Calculated properties

r2SCAN+U+rVV10 run on iron uranium chloride (FeUCl6) in C2/m finished: electron effective mass at 16° from [10−1] = 13 m₀, electron m* (∥ b) = 16 m₀, electron effective mass at 16° from [101] = 21 m₀
r2SCAN+U run on Ni2HTeO6 in P1 finished: effective mass mn* for electrons 3° away from the c axis = 4.2 m₀, effective mass mn* for electrons 4° away from the a axis = 5.4 m₀, me* at 3° from the (010) plane normal = 46 m₀
r2SCAN+rVV10 run on thallium rhodium bromide (TlRhBr6) in C2/m finished: effective mass mn* for electrons 15° away from the a axis = 0.90 m₀, electron m* (∥ b) = 1.5 m₀, electron effective mass me* at 15° from the (001) normal = 2.1 m₀
r2SCAN+U run on francium nickel palladium fluoride (FrNiPdF5) in Imma finished: me*[001] = 1.8 m₀, electron m* (∥ b) = 3.0 m₀